DFT results

At the LDA level, AlLuO3 (P3m1) shows a CBM effective mass of 0.36 m_0.